We ran r²SCAN on an O atom (bonded to 4 Zn; 3.98 Å from the defect) at an O vacancy holding one H (charge +1; as H on metal; the missing O was bonded to 1 Ga and 2 Zn; nearest metals Zn at 1.8 Å, Ga at 1.8 Å, Ga at 2.8 Å, Zn at 2.9 Å and Zn at 3.4 Å) in amorphous In-Ga-Zn oxide (In:Ga:Zn = 1:3:6) (remark: not checked against measurements; a learned potential made the glass; without the cell's charged background, about 0.2 eV higher per unit of positive charge; with the core hole its sign may differ) and found that its initial-state oxygen 1s core-electron binding energy minus its mean value in the film without defects is -0.21 eV and its initial-state ΔBE(O 1s) vs. the same atom without the defect is 0.08 eV.
We ran r²SCAN on an O atom (bonded to 3 Ga; 2.96 Å from the defect) at an O vacancy holding one H (charge +1; as H on metal; the missing O was bonded to 2 Ga and 1 Zn; nearest metals Ga at 1.6 Å, Zn at 2.3 Å, Ga at 2.8 Å, Ga at 2.8 Å and Ga at 3.2 Å) in amorphous gallium zinc oxide with an atomic Ga:Zn ratio of 5:1 (remark: not checked against measurements; a learned potential made the glass; without the cell's charged background, about 0.2 eV higher per unit of positive charge; with the core hole its sign may differ) and found that its initial-state oxygen 1s core-electron binding energy minus its mean value in the film without defects is -0.29 eV and its initial-state ΔBE(O 1s) vs. the same atom without the defect is 0.02 eV.
When an O atom (bonded to 3 In and 1 Zn; 3.74 Å from the defect) at an O vacancy (charge 0; the missing O was bonded to 4 In; nearest metals In at 1.7 Å, In at 2.4 Å, In at 2.5 Å, In at 2.8 Å and Zn at 3.7 Å) in amorphous indium zinc oxide with an atomic In:Zn ratio of 2:1 is calculated with r²SCAN (remark: not checked against measurements; a learned potential made the glass; includes a lasting rearrangement of the glass; with the core hole its sign may differ), the initial-state oxygen 1s core-electron binding energy minus its mean value in the film without defects is 0.24 eV and the initial-state ΔBE(O 1s) vs. the same atom without the defect is 0.12 eV.
When an O atom (neighbours Ga at 1.88 Å (which has 4 O), Zn at 1.92 Å (3 O), In at 2.06 Å (4 O); 2.83 Å from the defect) at an O vacancy (charge +2; the missing O was bonded to 2 In and 1 Zn; nearest metals In at 2.2 Å, In at 2.3 Å, Zn at 2.5 Å, Zn at 2.9 Å and Ga at 3.5 Å) in amorphous oxide with a metal composition of In:Ga:Zn = 2:1:2 is calculated with r²SCAN (remark: not checked against measurements; a learned potential made the glass; without the cell's charged background, about 0.2 eV higher per unit of positive charge; with the core hole its sign may differ), the initial-state oxygen 1s core-electron binding energy minus its mean value in the film without defects is 0.73 eV and the initial-state ΔBE(O 1s) vs. the same atom without the defect is 1.12 eV.
When an O atom (neighbours Ga at 1.92 Å (which has 4 O), Ga at 1.95 Å (5 O), In at 2.19 Å (6 O), Zn at 2.39 Å (4 O); 2.42 Å from the defect) at interstitial H (charge -1; as H on metal; nearest metals Zn at 1.7 Å, Ga at 2.0 Å, In at 2.2 Å, In at 2.3 Å and Zn at 2.9 Å) in amorphous In-Ga-Zn oxide (In:Ga:Zn = 2:3:1) is calculated with r²SCAN (remark: not checked against measurements; a learned potential made the glass; usually not the lowest form at this charge; without the cell's charged background, about 0.2 eV higher per unit of positive charge; with the core hole its sign may differ), the initial-state oxygen 1s core-electron binding energy minus its mean value in the film without defects is -0.12 eV and the initial-state ΔBE(O 1s) vs. the same atom without the defect is -0.54 eV.
We ran r²SCAN on an O atom (bonded to 4 Ga; 3.45 Å from the defect) at interstitial H (charge +1; as a hydroxyl; nearest metals Ga at 2.5 Å, In at 2.6 Å, Ga at 2.6 Å, In at 2.7 Å and In at 2.9 Å) in amorphous indium gallium oxide with an atomic In:Ga ratio of 1:2 (remark: not checked against measurements; a learned potential made the glass; without the cell's charged background, about 0.2 eV higher per unit of positive charge; with the core hole its sign may differ) and found that its initial-state oxygen 1s core-electron binding energy minus its mean value in the film without defects is 0.43 eV and its initial-state ΔBE(O 1s) vs. the same atom without the defect is -0.09 eV.
When an O atom (bonded to 4 In; 2.88 Å from the defect) at an O vacancy (charge +2; the missing O was bonded to 2 In and 2 Zn; nearest metals Zn at 2.2 Å, In at 2.3 Å, In at 2.5 Å, Zn at 2.5 Å and In at 3.4 Å) in amorphous In-Ga-Zn oxide (In:Ga:Zn = 10:1:1) is calculated with r²SCAN (remark: not checked against measurements; a learned potential made the glass; without the cell's charged background, about 0.2 eV higher per unit of positive charge; with the core hole its sign may differ), the initial-state oxygen 1s core-electron binding energy minus its mean value in the film without defects is 0.58 eV and the initial-state ΔBE(O 1s) vs. the same atom without the defect is 0.25 eV.
When an O atom (neighbours Ga at 1.77 Å (which has 4 O), Zn at 1.92 Å (3 O), Zn at 2.01 Å (3 O); 2.58 Å from the defect) at interstitial H (charge -1; as H on metal; nearest metals Zn at 1.7 Å, Zn at 1.8 Å, Zn at 2.8 Å, Zn at 3.0 Å and In at 3.0 Å) in amorphous oxide with a metal composition of In:Ga:Zn = 1:1:2 is calculated with r²SCAN (remark: not checked against measurements; a learned potential made the glass; usually not the lowest form at this charge; without the cell's charged background, about 0.2 eV higher per unit of positive charge; with the core hole its sign may differ), the initial-state oxygen 1s core-electron binding energy minus its mean value in the film without defects is -1.04 eV and the initial-state ΔBE(O 1s) vs. the same atom without the defect is -0.88 eV.
When an O atom (bonded to 4 Zn; 3.88 Å from the defect) at interstitial H (charge +1; as a hydroxyl; nearest metals Zn at 2.4 Å, Ga at 2.5 Å, In at 2.7 Å, In at 2.7 Å and In at 3.0 Å) in amorphous oxide with a metal composition of In:Ga:Zn = 5:1:6 is calculated with r²SCAN (remark: not checked against measurements; a learned potential made the glass; includes a lasting rearrangement of the glass; without the cell's charged background, about 0.2 eV higher per unit of positive charge; with the core hole its sign may differ), the initial-state oxygen 1s core-electron binding energy minus its mean value in the film without defects is 0.02 eV and the initial-state ΔBE(O 1s) vs. the same atom without the defect is -0.07 eV.
We ran r²SCAN on an O atom (bonded to 4 Zn; to 5 Zn without the defect; 2.89 Å from the defect) at an O vacancy (charge +2; the missing O was bonded to 1 Ga and 3 Zn; nearest metals Ga at 2.1 Å, Zn at 2.4 Å, Zn at 2.4 Å, Zn at 2.6 Å and Zn at 3.3 Å) in amorphous Ga-Zn oxide (Ga:Zn = 1:2) (remark: not checked against measurements; a learned potential made the glass; includes a lasting rearrangement of the glass; without the cell's charged background, about 0.2 eV higher per unit of positive charge; with the core hole its sign may differ) and found that its initial-state oxygen 1s core-electron binding energy minus its mean value in the film without defects is 0.03 eV and its initial-state ΔBE(O 1s) vs. the same atom without the defect is -0.23 eV.
We ran r²SCAN on an O atom (bonded to 3 In and 1 Ga; 3.21 Å from the defect) at an O vacancy (charge 0; the missing O was bonded to 3 In; nearest metals In at 1.6 Å, In at 1.9 Å, In at 2.3 Å, In at 3.3 Å and In at 3.5 Å) in amorphous In-Ga oxide (In:Ga = 2:1) (remark: not checked against measurements; a learned potential made the glass; with the core hole its sign may differ) and found that its initial-state oxygen 1s core-electron binding energy minus its mean value in the film without defects is 0.70 eV and its initial-state ΔBE(O 1s) vs. the same atom without the defect is 0.11 eV.
When an O atom (bonded to 3 Ga; 3.51 Å from the defect) at an O vacancy holding one H (charge -1; as H on metal; the missing O was bonded to 2 Ga and 2 Zn; nearest metals Ga at 1.8 Å, Zn at 2.1 Å, Zn at 2.1 Å, Ga at 2.4 Å and Ga at 3.3 Å) in amorphous gallium zinc oxide with an atomic Ga:Zn ratio of 2:1 is calculated with r²SCAN (remark: not checked against measurements; a learned potential made the glass; metals trap two of the electrons; includes a lasting rearrangement of the glass; without the cell's charged background, about 0.2 eV higher per unit of positive charge; with the core hole its sign may differ), the initial-state oxygen 1s core-electron binding energy minus its mean value in the film without defects is 0.33 eV and the initial-state ΔBE(O 1s) vs. the same atom without the defect is -0.08 eV.